{"formula": "bare Mo(110) versus methylated amorphous SiO2 (a model of SiOCH), with 2.8 Si-CH3 and 1.4 OH per nm²", "case": "initial uptake of bis(ethylcyclopentadienyl)ruthenium after the inhibitor aniline (100 Pa; a layer with a one-molecule gap in each cell wherever it stays), precursor at 10 Pa", "xc": "transition-state theory on optB88-vdW//r2SCAN+rVV10 (no better than guessing on published processes)", "remark": "r2SCAN+rVV10 missed its lab check on sticking probabilities; first steps on ideal surfaces, not a film's selectivity; one patch of a glass that a learned potential made; the slab may have a lower form; this approach missed its lab check on selectivity; uptake on SiOCH is rough", "log10 of the uptake rate ratio of Mo(110) to SiOCH at 250 °C": 14.7, "log10 of the uptake rate ratio of Mo(110) to SiOCH at 350 °C": 12.4}